Calculated properties

Crystal & Functional & Remark & log10(k$_{∞}$/cm³ molecule⁻¹ s⁻¹) at 100 °C & log10(k$_{∞}$/cm³ molecule⁻¹ s⁻¹) at 200 °C & log10(k$_{∞}$/cm³ molecule⁻¹ s⁻¹) at 300 °C & log10(k$_{∞}$/cm³ molecule⁻¹ s⁻¹) at 400 °C \\
\hline
the gas-phase silylation Al(CH3)2Cl + Si2Cl6 → Al(SiCl3)(CH3)2 + SiCl4 & transition-state theory with Eckart tunneling on r²SCAN-D4//ωB97X-D3(BJ) & not checked against measurements & -36.0 & -31.6 & -28.8 & -26.7 \\